Computed values

Within hybrid DFT (HSE06), the Si-Al pair (Si_Zr–Al_Zr) in monoclinic ZrO2 (space group P21/c) (charge 0, spin 1/2, about C1 symmetry, nucleus: O with 1 Si at 1.66 Å and 2 Zr at 2.21 to 2.78 Å, 2.12 Å from the atom with the most spin) (remark: a lower, rearranged state exists) is found to have a ¹⁷O A_iso of -73.5 MHz, an anisotropic ¹⁷O hyperfine coupling constant b (A∥ = a + 2b) of -62.6 MHz, an eQV_zz/h at the ¹⁷O nucleus of 5.72 MHz, an EFG asymmetry parameter η of 0.43, an integrated spin magnetization in the atom's Voronoi volume of 0.374 electrons and a net s-electron spin within the atom's projector augmented-wave sphere of 0.011 electrons.

Sc on Hf's site next to Ta on Hf's site in monoclinic HfO2 (space group P21/c) (charge -1, spin 1/2, about C1 symmetry, nucleus: O with 3 Hf at 2.13 to 2.25 Å and 1 Ta at 2.18 Å, 2.18 Å from the atom with the most spin) was studied in r2SCAN on HSE06 geometries (remark: in a test radical the isotropic part was over 25% off the all-electron value), where its ¹⁷O A_iso equals -3.39 MHz and its anisotropic ¹⁷O hyperfine coupling constant b (A∥ = a + 2b) equals -4.16 MHz.

The Mg-Mg pair (Mg_Al–Mg_Al) in sapphire (Al2O3) (charge 0, spin 1, about Ci symmetry, nucleus: O with 3 Al at 1.85 to 1.93 Å and 1 Mg at 2.04 Å, 2.55 Å from the atom with the most spin, mean of 2 alike) was studied in r2SCAN on HSE06 geometries (remark: in a test radical the isotropic part was over 25% off the all-electron value), where its ¹⁷O A_iso equals -4.11 MHz and its anisotropic ¹⁷O hyperfine coupling constant b (A∥ = a + 2b) equals -4.92 MHz.

Within PBEsol on HSE06 geometries, substitutional Cr on the Ge site in rutile GeO2 (charge 0, spin 1, about D2h symmetry, nucleus: O with 3 Ge at 1.88 to 1.91 Å, 3.92 Å from the atom with the most spin, mean of 8 alike) is found to have a ¹⁷O A_iso of -0.53 MHz, an anisotropic ¹⁷O hyperfine coupling constant b (A∥ = a + 2b) of -0.14 MHz, an eQV_zz/h at the ¹⁷O nucleus of 7.76 MHz and an integrated spin magnetization in the atom's Voronoi volume of 0.000 electrons.

Be on Ga's site next to C on O's site in β-Ga2O3 (space group C2/m) (charge 0, spin 1/2, on the Ga site with 4 O at a mean 1.84 Å and the O site with 3 Ga at a mean 1.87 Å, about C1 symmetry, nucleus: O with 1 Be at 1.67 Å and 3 Ga at 2.00 to 2.09 Å, 2.8 Å from the atom with the most spin) was studied in r2SCAN on HSE06 geometries (remark: this charge is never the stable one; in a test radical the isotropic part was over 25% off the all-electron value), where its ¹⁷O A_iso equals -15.3 MHz and its anisotropic ¹⁷O hyperfine coupling constant b (A∥ = a + 2b) equals -4.74 MHz.

The Y-C pair (Y_Zr–C_O) in ordered Hf0.5Zr0.5O2 (space group Pc) (polar orthorhombic phase, Hf and Zr in alternate (001) planes, charge +2, spin 1/2, on the O site with 2 Hf and 2 Zr at a mean 2.19 Å, about C1 symmetry, nucleus: O with 1 C at 1.38 Å, 2 Zr at 2.16 to 2.50 Å and 1 Hf at 2.30 Å, 1.38 Å from the atom with the most spin) was studied in DD-PBE0 on HSE06 geometries, where its ¹⁷O A_iso equals -9.05 MHz, its anisotropic ¹⁷O hyperfine coupling constant b (A∥ = a + 2b) equals -16.0 MHz, its eQV_zz/h at the ¹⁷O nucleus equals -6.59 MHz and its integrated spin magnetization in the atom's Voronoi volume equals 0.094 electrons.

Within DD-PBE0 on HSE06 geometries, the Zr-Sn pair (Zr_Si–Sn_Si) in α-quartz SiO2 (charge +1, spin 1/2, about C1 symmetry, nucleus: O with 1 Sn at 2.01 Å and 1 Zr at 2.33 Å, with the most spin) is found to have a ¹⁷O A_iso of -55.8 MHz, an anisotropic ¹⁷O hyperfine coupling constant b (A∥ = a + 2b) of -138 MHz, an eQV_zz/h at the ¹⁷O nucleus of -14.5 MHz and an integrated spin magnetization in the atom's Voronoi volume of 0.968 electrons.